Simulation summary

Within r²SCAN+rVV10, Ge3O4F4 [Pm] is found to have an elastic modulus (E) of 75 GPa.
tetragonal ThFe2Ge2 [#139] (spin-restricted) was studied in r2SCAN, where its elastic modulus (E) equals 206 GPa.
Within r2SCAN, L12 ScIr3 is found to have an elastic modulus (E) of 318 GPa.
Within r2SCAN, orthorhombic MnBeSi [#44] is found to have an elastic modulus (E) of 269 GPa.